Compound; Symmetry; Case; Method; Remark; Result
monoclinic HfO2; -; (Lu_Hf + Lu_Hf) complex, net spin 1 μB at charge -1 and 0 μB at charge -2, in a metastable form at charge -2; DFT (r2SCAN); "one charge is never the lowest (negative U); the pair isn't bound at some charges; such values missed their lab check"; "effective phonon energy ħΩ in charge state -1, along the -1/-2 configuration coordinate 17 meV; reorganization energy in charge state -2, from the optimized geometry of charge state -1 0.59 eV; Huang–Rhys factor in charge state -2, starting from the geometry of charge state -1 14; effective phonon energy ħΩ in charge state -2, along the -1/-2 configuration coordinate 29 meV; 0 K emission peak width (FWHM) for capture of a CBM electron by the -1 charge state 0.46 eV"
nitrided SiO2 on Si0.75Ge0.25(110) coherently strained to Si; -; "Si atom (bonded to 1 O at 1.64 Å and 3 Si at 2.35 to 2.37 Å; bonded to the added O; 1.1 Å into the Si0.75Ge0.25 from the interface) at an N dangling bond (backed by two Si) with O in place of the N (charge 0; 0.1 Å into the amorphous SiO2 from the interface) in a stack"; r²SCAN ΔSCF on HSE06 geometries; "atoms' shifts narrowly missed their lab check; one small model of the interface; the frozen core made Si's shifts 12% too large in test molecules"; Si 2p binding energy minus its average over interior sites of the Si0.75Ge0.25 without the defect 0.74 eV
SiHCl3 adsorbed on Si-terminated NiSi2(111) precovered with 1.7 PF3 per nm²; -; 1.15 nm² cell; rev-vdW-DF2; this method missed its lab check on clean surfaces; "adsorption energy, with more negative values meaning stronger binding -0.44 eV; change in adsorption energy relative to the clean surface (positive = weaker binding) -0.04 eV"
Ni; Fm-3m; freestanding 0.69 nm (100) film, 4 atomic layers; RPBE on rescaled PBEsol geometries; not checked against measurements; "energy ΔE above the bulk crystalline phase (T = 0 K) 0.386 eV/atom; excess energy per unit nominal surface area at 0 K 1.96 J m⁻²"
dissociation of adsorbed CH3OH into adsorbed CH2OH and H on CH3-precovered Ru(0001) (5.9 CH3 per nm²); -; 1.02 nm² cell; harmonic transition-state theory on r²SCAN+rVV10//rev-vdW-DF2; the same calculation in rev-vdW-DF2 missed its lab check on clean surfaces' barriers; "log10 k_fwd (s⁻¹) at 200 °C 5.9; log10 k_fwd (s⁻¹) at 300 °C 7.0; log10 k_fwd (s⁻¹) at 400 °C 7.8; log10 k_b (s⁻¹ per site, unit coverages) at 300 °C 4.5"
Ir(acac)3 adsorbed on Ir(211) precovered with 5.5 CO per nm²; -; 1.82 nm² cell, acac: acetylacetonate; rev-vdW-DF2; -; "closest C(ads)–Ir(surf) contact 2.16 angstrom; closest O(ads)–Ir(surf) contact 2.08 angstrom; d_max(C-C) within the adsorbate 1.50 angstrom; longest intra-adsorbate Ir-O bond length 2.05 angstrom; longest intra-adsorbate C-O bond length 1.41 angstrom"
clean Si(001) 2×1; -; "reaction AsH3(g) → AsH2* + H* (dissociative adsorption; AsH2 goes to the As atom and H to the Si atom) at the two atoms of one dimer (bare Si and bare As), 2.36 nm² cell"; r²SCAN+rVV10; "not checked against measurements; the adsorbed state is at another site"; reactant adsorption energy (negative if bound) -1.03 eV
zinc-blende GaAs; F-43m; interstitial Mo, net spin 2 μB at charge +2 and 1 μB at charge +1; HISS; such barriers missed their lab check, and real ones can be far lower; "ΔE_b for e⁻ capture (Marcus), initial charge state +2 1.46 eV; E_b (Marcus), hole capture, q = +1 0.20 eV"
Ni at the Σ3 (111)[1-10] symmetric tilt grain boundary in fcc Rh; -; substituting for Rh 2.2 Å from the boundary plane, one solute atom per 0.75 nm²; DFT (r2SCAN); this method missed its lab check; dopant or impurity segregation energy, bulk Rh substitutional site as zero (negative if trapped) -0.05 eV
N on O's site in amorphous Ga-Zn oxide (Ga:Zn = 2:1); -; at an O site originally bonded to Ga at 1.83 Å, Ga at 1.84 Å, Zn at 2.02 Å; DD-PBE0; "a learned potential made the glass; not checked against measurements, and a related check on crystals missed; a single hole may be bound too weakly; one site in one model"; effective two-electron correlation energy (U_eff) 1.30 eV
alpha-Al2O3; R-3c; Bi on Al's site, net spin 1 μB at charge -1 and 0 μB at charge -2; DD-r²SCAN; -; "(-/2-) defect level above the top of the valence band 8.40 eV; (-/2-) defect level below the bottom of the conduction band 1.74 eV"
a-HfO2-coated a-InGaZnO4; -; "Ga atom (bonded to 4 O at 1.82 to 1.91 Å; 3.2 Å from the defect's centre; 4.0 Å into the amorphous InGaZnO4 from the interface) at an O vacancy (charge 0; 2.4 Å into the amorphous InGaZnO4 from the interface) in a stack"; PBEsol ΔSCF on HSE06 geometries; "atoms' shifts narrowly missed their lab check; one small model of the interface; includes a wider rearrangement of the stack; atoms move off their sites"; "ΔE_B(Ga 2p) referenced to the average line position inside the a-InGaZnO4 layer without the defect 0.18 eV; initial-state contribution to the Ga 2p core-level shift relative to the mean line position inside defect-free amorphous InGaZnO4 0.18 eV; screening contribution to the Ga 2p binding-energy shift with respect to the average inside the a-InGaZnO4 without the defect 0.00 eV"
cubic SiC (3C, F-43m) with 3.12% of the carbon atoms replaced by beryllium (1.5×10²¹ cm⁻³); -; periodic array of neutral dopants, at the undoped r2SCAN lattice, site symmetry -42m, no spin-orbit coupling; DFT (r2SCAN); "not checked against measurements; another form is close in energy, and other methods may prefer it"; "shift of the conduction band minimum on doping, referenced to the host atomic cores 0.104 eV; fraction of spectral weight preserved at the conduction band edge 96 %; Be-projected weight of the conduction-band edge 1.8 %; CBM spin splitting (minority − majority) 0.048 eV"
ordered Mg0.25Zn0.75Se; P-43m; Cr_Zn center, an ordered alloy, with the pure elements as reservoirs; rev-vdW-DF2 with HSE06 band edges; not checked against measurements; "defect formation energy with E_F halfway between the VBM and CBM 1.61 eV; stable charge state q at midgap E_F 0.00 e"
gaseous nBuOH; -; name: 1-butanol; binary-encounter-Bethe (BEB) theory on G0W0 levels//ωB97X-D3(BJ); this method missed its lab check; peak value of the total electron ionisation cross-section Q_ion 13.7 Å²
initially clean Al(110) with 8.9 Br atoms added per nm²; -; recoil ejection of Br from the surface, kick along the outward normal to the Br atom, which has 1 Br-Al bond to the surface and is outermost, 0.90 nm² cell at 0 K, one trajectory after a recoil of 2.707 eV; r²SCAN molecular dynamics; -; "rise in potential energy 22.74 fs into the simulation 0.39 eV; rise in potential energy 46.12 fs into the simulation 0.81 eV; rise in potential energy 81.18 fs into the simulation 1.42 eV; rise in potential energy 357.78 fs into the simulation 1.31 eV"
rutile (TiO2); -; Rh_Ti center, charge -1, atom: Ti with 6 O at 1.89 to 2.01 Å, 2.9 Å from the defect; r²SCAN ΔSCF; such values missed their lab check, which had only other elements; "E_B(Ti 2p) − E_B(Ti 2p, perfect crystal) -0.28 eV; initial-state term of ΔE_B(Ti 2p) (defective minus perfect crystal) -0.13 eV; final-state term of the Ti 2p CLS (referenced to the defect-free bulk) -0.15 eV"
w-AlN; -; (Ca_Al + B_Al) complex, charge -1, atom: N with 1 B at 1.45 Å, 2 Al at 1.87 Å and 1 Ca at 2.24 Å, 1.5 Å from the defect; r²SCAN ΔSCF; such values missed their lab check; "E_B(N 1s) − E_B(N 1s, perfect crystal) -0.69 eV; initial-state term of ΔE_B(N 1s) (defective minus perfect crystal) -0.74 eV; final-state term of the N 1s CLS (referenced to the defect-free bulk) 0.05 eV"
amorphous In-Ga oxide (In:Ga = 1:1); -; "Ga atom (bonded to 5 O; 3.82 Å from the defect) at an O vacancy with one H 3.7 Å away (charge -1; as H on metal; the missing O was bonded to 1 In and 2 Ga; the metals nearest to the vacant site are In at 1.5 Å, In at 2.0 Å, In at 2.4 Å, In at 3.3 Å and Ga at 3.3 Å)"; DFT (r2SCAN); "such values missed their lab check; a learned potential made the glass; it may ionize in a larger cell; metals trap two of the electrons, and in HSE06 such forms are almost never as stable as charge +1"; "⁷¹Ga quadrupole coupling constant (C_Q) -9.8 MHz; asymmetry parameter η of the electric field gradient tensor 0.81"
WO3; P21/c; Au_W center; DFT (r2SCAN); -; "gold Bader net charge at a total defect charge of 0 1.40 e; gold Bader net charge at a total defect charge of -1 1.92 e; gold Bader net charge at a total defect charge of -3 1.50 e"
reaction RuCp2* → Ru(cyclo[CCHCHCHCH])(Cp)* + H* on Al-terminated RuAl(100) precovered with 16.1 H per nm²; -; 1.61 nm² cell; optB88-vdW//rev-vdW-DF2; "the same calculation in rev-vdW-DF2 missed its lab check on clean surfaces' barriers; the barrier may be too high, as the path starts above the reactants' lowest state; the barrier may be too low, as DFT didn't follow the whole path; it binds differently on the clean surface"; ΔE_TS relative to the clean surface (gas-phase reference for both) -1.31 eV
polar orthorhombic (Pca21) HfO2 with La on 6.25% of the cation sites and P on 6.25% of the cation sites; -; stress-free, one quasi-random Hf28La2P2O64 cell, single domain, axis 1 the long one and 3 along the polarization as counted from fluorite; r²SCAN+rVV10; "not checked against measurements; the polar phase is strongly distorted"; "C44 63 GPa; C55 45 GPa; C66 79 GPa"
ZrSiO4; I41/amd; La on Zr's site next to N on O's site, charge +1, spin 1/2, about C1 symmetry, nucleus: Zr with 8 O at 2.08 to 2.33 Å, 4.25 Å from the atom with the most spin; DD-PBE0 on HSE06 geometries; "a lower, rearranged state exists; the isotropic part lacks core polarization"; ⁹¹Zr anisotropic hyperfine coupling constant b (A∥ = a + 2b) -2.36 MHz
amorphous In-Zn-O with In:Zn = 5:1; -; O atom (neighbours Zn at 2.09 Å (which has 4 O), In at 2.11 Å (5 O), In at 2.16 Å (5 O), In at 2.21 Å (6 O)), defect-free, quenched sample 6, 1 eV broadening, energy scale calibrated to ZnO's measured peak; r²SCAN with a full core hole; "not checked against measurements; a learned potential made the glass"; "O K-edge XAS peak cross-section (1st of 3 peaks) 0.97 Mb; O K-edge absorption cross section at the 2nd of 3 peaks 0.92 Mb; oxygen K-edge X-ray absorption cross section at peak 3 of 3 0.92 Mb"